Within r2SCAN+rVV10, the etch step F2(g) → F (on a further Si and a further Si) + F (on the site's own Si), with the surface's Si-Si parted (the first reaction of F2 near the Si-Ge back bond of (*Ge)2SiF2; once the site has reacted with 1 F2; Ge in place of three of the site's Si neighbours) on dimer-reconstructed Si(100)-(2×1) surface with each dimer atom capped by one F (1.18 nm² cell) is found to have a ZPVE correction to the adsorption energy before reaction of 0.02 eV and a zero-point vibrational energy correction to the reaction energy, separated reactants to product of 0.06 eV.